Calculated properties

r2SCAN meta-GGA predicts that Au2AgNiIn2 (C2) (+3% biaxial strain in the (010) plane) (remark: doubtful: two programs disagree under PBEsol) has a longest center-to-vertex distance in the Au coordination polyhedron of 3.098 Å. r2SCAN meta-GGA predicts that Au3Cu5 (Cmmm) (under an applied pressure of 3 GPa) has a longest center-to-vertex distance in the Au coordination polyhedron of 2.788 Å and a ΔV/V of -1.778 %. r2SCAN meta-GGA gives Ba2AuIn3 (Cm) (at 4 GPa) (remark: doubtful: two programs disagree under PBEsol) a longest center-to-vertex distance in the Au coordination polyhedron of 3.701 Å. r2SCAN meta-GGA gives InAuI2 (C2/m) (-1% uniaxial deformation along [100]) a longest center-to-vertex distance in the Au coordination polyhedron of 2.934 Å. r2SCAN meta-GGA gives ordered Cs1.5K0.5AuAs0.5P0.5 (Pm) (under biaxial strain of +2% in the (001) plane) a longest center-to-vertex distance in the Au coordination polyhedron of 2.511 Å and a strain along the (001) plane normal of -2.339 %. DFT (PBEsol) gives AuAsO2 (P21/m) (under biaxial strain of +0.8% in the (001) plane) a longest center-to-vertex distance in the Au coordination polyhedron of 2.058 Å and a strain along the (001) plane normal of -0.888 %. r2SCAN meta-GGA gives AuGeAs2 (C2/m) (under biaxial strain of +3% in the (100) plane) a longest center-to-vertex distance in the Au coordination polyhedron of 2.849 Å and a strain along the (100) plane normal of -0.745 %. r2SCAN meta-GGA predicts that Au3Zn2Al (Cmmm) (under an applied pressure of 5 GPa) has a longest center-to-vertex distance in the Au coordination polyhedron of 3.212 Å and a ΔV/V of -3.313 %. r2SCAN meta-GGA predicts that CsKAuP (P21/m) (under an applied pressure of 4 GPa) has a longest center-to-vertex distance in the Au coordination polyhedron of 2.393 Å and a ΔV/V of -12.52 %. r²SCAN+D3(BJ) gives AuNO2F6 (P2/m) (at 1 GPa) a longest center-to-vertex distance in the Au coordination polyhedron of 1.907 Å and a ΔV/V of -4.402 %. r²SCAN+D3(BJ) gives Au4H4SeS3 (Cm) (-0.8% biaxial strain in the (100) plane) a longest center-to-vertex distance in the Au coordination polyhedron of 2.418 Å. r2SCAN meta-GGA gives Cs2AuAs (Cmcm) (under biaxial strain of +1.5% in the (001) plane) a longest center-to-vertex distance in the Au coordination polyhedron of 2.505 Å and a strain along the (001) plane normal of -1.508 %. r2SCAN meta-GGA gives AgAuSn8 (C222) (under biaxial strain of +2% in the (100) plane) a longest center-to-vertex distance in the Au coordination polyhedron of 2.927 Å and a strain along the (100) plane normal of -1.757 %. r2SCAN meta-GGA gives RbKAuAs (Ama2) a longest center-to-vertex distance in the Au coordination polyhedron of 2.504 Å. r2SCAN meta-GGA predicts that Na4AuIBrCl (P2/m) (+0.8% uniaxial strain along [001]) has a longest center-to-vertex distance in the Au coordination polyhedron of 3.054 Å and a ⟨ε⊥⟩ of -0.233 %. r2SCAN meta-GGA predicts that Zr3CuAu2Ga3Sn3 (P-1) has a longest center-to-vertex distance in the Au coordination polyhedron of 3.128 Å. r2SCAN meta-GGA gives Au3Ag (Pmm2) (under an applied pressure of 1.5 GPa) a longest center-to-vertex distance in the Au coordination polyhedron of 2.924 Å and a ΔV/V of -1.061 %. r2SCAN meta-GGA gives η-AuSn4 (Ccce) (+0.8% biaxial strain in the (001) plane) a longest center-to-vertex distance in the Au coordination polyhedron of 2.907 Å and a strain along the (001) plane normal of -0.720 %.